Simulation summary

Crystal & Space group & Theory & Density [g/cm³] & Energy above competing phases [meV/atom] & Cohesive energy [eV/atom] \\
\hline
orthorhombic Bi1 Ca1 Rb1 & Pnma, no. 62 & r2SCAN+rVV10 & 4.74 & 22 & 2.73 \\